We ran RPBE on Sr2TiSnO6 [#83] and found that its hole mass (harmonic mean over directions) is 1.177 m_e.